Crystal  Case  Method  Remark  Result
fluorine interstitial close to the amorphous Al2O3/amorphous InGaZnO4 interface  6.3 Å deep in a-InGaZnO4 from interface 2, 2 In bonded in charge state +1, 2 In + 1 Zn bonded in charge state -1  hybrid DFT (HSE06)  one site in one model  net spin magnetic moment in charge state 0 1 Bohr magnetons; length of the shortest bond formed by the F atom, with In, charge state 0 2.195 Å; IAO partial charge on F (charge state 0) -0.54 e; maximum on-site spin moment from Hirshfeld partitioning, on O, charge state 0 0.54 Bohr magnetons
Si vacancy with added 3 H near the interface of pseudomorphic Si0.75Ge0.25 on Si(001)  3.4 Å from interface 1 on the Si0.75Ge0.25 side  hybrid DFT (HSE06)  one site in one model  net spin magnetic moment in charge state +1 0.00 Bohr magnetons